Simulation summary

Formula & Functional & Remark & Energy change on moving the defect from bulk RuAl to the boundary (negative if energetically favourable) [eV] \\
\hline
diffusion of the pair of substitutional P and a vacancy on Ru sites along the Σ7 (321)[-111] symmetric tilt grain boundary in CsCl-type RuAl & r2SCAN meta-GGA & not checked against measurements; the defect's lowest form includes an antisite, and might come apart & -2.76 \\